Calculated properties

[GGA-PBEsol] PbZr2C MAX phase: shear modulus = 77 GPa, Young's modulus = 193 GPa